Formula, System, Functional, Remark, Core-level Hf 4f7/2 binding-energy shift (relative to the substrate's own line) [eV], Initial-state part of the Hf 4f7/2 shift (relative to the substrate's own line) [eV], Final-state (screening) part of the Hf 4f7/2 shift (relative to the substrate's own line) [eV]
hydroxylated monoclinic HfO2(001) surface (7.6 bridging OH/nm²), "surface Hf atom (bonded to 6 O, and to C of the adsorbate; 1.2 Å below the adsorbate-free surface's top heavy atom) beside intact adsorbed HfCp(NMe2)3, coverage 0.95 × 10¹⁴ cm⁻²", r²SCAN ΔSCF on r²SCAN+rVV10 geometries, "its lab check passed, but had no case like this; partly dissociated, with a bond stretched by over 18%; at best metastable, as a reacted form is lower; less sure for a transition metal in a compound", -0.31, -0.30, -0.01